Computed values

Task: estimate the r²SCAN-D4//ωB97X-D3(BJ) result for the gas-phase dissociative electron attachment e⁻ + Hf(NMe2)(OEt) → Hf(OEt) + NMe2⁻ (remark: not checked against measurements).
Answer: thermochemical threshold energy at 0 K 3.19 eV

Task: estimate the PBEsol ΔSCF on r²SCAN geometries result for C on O's site next to interstitial H in monoclinic ZrO2 in P21/c (charge +1, on the O site with 3 Zr at 2.05 to 2.16 Å, atom: C with 1 H at 1.09 Å, 1 O at 1.50 Å and 3 Zr at 2.20 to 2.83 Å, part of the defect) (remark: such values missed their lab check; less sure, as charge may have moved towards the hole).
Answer: core-level C 1s binding-energy shift (relative to interstitial C at charge +4) -7.89 eV

Q: What does rev-vdW-DF2//r²SCAN+rVV10 give for adsorbed NF$_{3}$ on amorphous InGaZnO$_{4}$ at an OH coverage of 6.9 groups per nm² (coverage 0.86 per nm², reacted: split into NOF (with O from the surface, unbound), F (on Ga and Zn) and F (on Ga), 2 F-N bonds opened) (remark: not checked against measurements; one small patch, and a learned potential made the glass; the surface is metastable, as it has a lower form; other products may be lower)?
A: The reactive adsorption energy from the gas (negative if exothermic) is -4.33 eV.

Task: estimate the transition-state theory on r²SCAN+rVV10 result for the reaction O-H* + Ru(EtCp)2 → O-Ru(EtCp)* + EtCpH (Ru(EtCp)2 = bis(ethylcyclopentadienyl)ruthenium) at a full inhibitor layer of trimethoxy(propyl)silane (bound by Si(nPr)(OMe)3 + H* → SiC5H13O2* + CH4O; 1.6 per nm²), less one molecule per cell, on non-crystalline Ta$_{2}$O$_{5}$ with 4.7 surface OH groups per square nanometer (A = 1.27 nm², P = 10 Pa) (remark: not checked against measurements; from a constrained structure, not a true saddle; one patch of a glass that a learned potential made; the slab has a lower form; with estimated vibrations).
Answer: Arrhenius activation energy of the reaction from the adsorbed state (250 °C) 0.95 eV, log10 of the prefactor of the reaction from the adsorbed state in s⁻¹ (250 °C) 12.0, log10 of the rate constant of the reaction from the adsorbed state in s⁻¹ (250 °C) 2.9, log10 of the reverse rate constant in s⁻¹ (250 °C) 10.1 and log10 of the forward rate per site in s⁻¹, ignoring the reverse reaction (250 °C) -1.1

Task: estimate the r²SCAN ΔSCF on r²SCAN+rVV10 geometries result for an Al atom (bonded to 2 C and Cl, and to O of the surface) of intact adsorbed AlMe2Cl on a-SiO$_{2}$ (4.1 Si-CH$_{3}$/nm²) (areal coverage of 0.69 per square nanometer) (remark: its lab check passed, but had no case like this; one small patch, and a learned potential made the glass; its calibration, in a metal, may not carry over).
Answer: core-level Al 2p3/2 binding energy (from the vacuum level of the adsorbate-free surface, calibrated to one measured line) 78.24 eV

Task: estimate the LAK on r²SCAN geometries result for a Ga atom (neighbours O at 1.82, 1.83, 1.88 and 2.01 Å; nearest metal In at 2.85 Å; 3.61 Å from the defect) at an O vacancy holding one H (charge 0; as H on metal; the missing O was bonded to 3 Ga; nearest metals Ga at 1.7 Å, Ga at 1.9 Å, Ga at 2.2 Å, In at 3.1 Å and Ga at 3.4 Å) in amorphous In-Ga oxide (In:Ga = 1:5) (remark: a learned potential made the glass; this form is never the stable one in HSE06).
Answer: net s spin on the atom (in its PAW sphere) 0.007 electrons, net p spin on the atom (in its PAW sphere) 0.004 electrons and net d spin on the atom (in its PAW sphere) 0.005 electrons

Task: estimate the ωB97M-V//ωB97X-D3(BJ) result for the electron-induced cleavage of a free BH$_{2}$(CO) molecule into neutral BH$_{2}$, the CO⁺ fragment ion and 2 outgoing electrons (remark: not checked against measurements; unsure, as CCSD(T) disagrees).
Answer: thermochemical threshold energy at 0 K 16.49 eV

Q: What does transition-state theory on rev-vdW-DF2//r²SCAN+rVV10 give for the reaction N-H* + AlHMe2 → N-AlHMe* + CH4 (AlHMe2 = hydridodimethylaluminium) on amorphous Si$_{3}$N$_{4}$, surface groups: 4.3 NH$_{2}$/nm² + 4.3 NH/nm² (A = 1.16 nm², P = 10 Pa) (remark: this method missed its lab check on sticking probabilities; a higher saddle may lie on the way; its edge-sharing tetrahedra may be unusually reactive; one patch of a glass that a learned potential made; the slab has a lower form; with estimated vibrations)?
A: The log10 of the rate constant of the reaction from the adsorbed state in s⁻¹ (250 °C) is 3.0.